Calculations on MgZnO2 [R3m, No. 160] (uniaxially strained by +0.75% along [11-20]) with PET-OMat-S (machine-learned potential) yield an energy relative to the unstrained cell of 0.274 meV/atom and a uniaxial stress, positive in tension of 0.950 GPa. With PET-OMAD-S (machine-learned potential), we obtain for zinc-blende SnGe ((001) in-plane biaxial strain of -1.5%) an energy relative to the unstrained cell of 3.104 meV/atom and a mean in-plane stress, positive in tension of -1.169 GPa. With PET-OMat-S (machine-learned potential), we obtain for PtS [P42/mmc, No. 131] ((001) in-plane biaxial strain of -1.5%) an energy relative to the unstrained cell of 3.374 meV/atom and a mean in-plane stress, positive in tension of -1.987 GPa. With LAK, we obtain for AlBNAs [R3m, No. 160] ((10-10) in-plane biaxial strain of +2.4%) an energy relative to the unstrained cell of 15.79 meV/atom and a mean in-plane stress, positive in tension of 8.366 GPa. Calculations on CaZn2Sb2 [P-3m1, No. 164] ((0001) in-plane biaxial strain of +2%) with SevenNet-l3i5 (machine-learned potential) yield an energy relative to the unstrained cell of 4.530 meV/atom and a mean in-plane stress, positive in tension of 1.353 GPa. Calculations on InAlPAs [P3m1, No. 156] (+1.5% equibiaxial strain in (0001), other strain components zero) with GGA-PBEsol yield an energy relative to the unstrained cell of 5.333 meV/atom and a mean in-plane stress, positive in tension of 2.370 GPa. With vdW-DF-cx, we obtain for zinc-blende CdSe [F-43m, No. 216] ((001) in-plane biaxial strain of -1.6%) an energy relative to the unstrained cell of 1.970 meV/atom and a mean in-plane stress, positive in tension of -0.634 GPa. With PET-MAD-S 1.6+D3(BJ) (machine-learned potential), we obtain for calcite-type MgCO3 ((0001) in-plane biaxial strain of +1%) an energy relative to the unstrained cell of 1.653 meV/atom and a mean in-plane stress, positive in tension of 2.855 GPa.